Task: estimate the r²SCAN result for the (100) surface plane of monoclinic La<sub>2</sub>OSe<sub>2</sub> (space group P2<sub>1</sub>/c) (remark: about 0.5 eV more on a face of like energy; a learned potential puts a cut that couldn't be used 0.08 J/m² lower).
Answer: semilocal ionization energy 5.04 eV and electron affinity χ from a semilocal functional 2.55 eV

Q: What does r²SCAN give for trigonal BaPt<sub>6</sub>B<sub>4</sub> (space group P-3m1)?
A: The volumetric mass density is 12.73 g cm⁻³, the ΔE vs. competing phases is 4 meV/atom, the E<sub>coh</sub> per atom is 6.04 eV per atom and the total DOS at the Fermi energy is 0.28 per eV per atom.

Q: What does r²SCAN give for triclinic MgV<sub>4</sub>O<sub>10</sub> (space group P-1)?
A: The volumetric mass density is 3.55 g cm⁻³, the ΔE vs. competing phases is 26 meV/atom and the E<sub>coh</sub> per atom is 5.89 eV per atom.

Task: estimate the r²SCAN+rVV10 result for the (11-23) surface of Hf3O (space group R-3c).
Answer: vacuum work function 3.98 eV